First-principles data

Crystal  Space group  Method  Energy of mixing from LiScTe2 and LiInTe2 in the Pnnm structure [meV/atom]
Li4Sc3InTe8  C2/m, no. 12  HSE06 hybrid DFT  8.110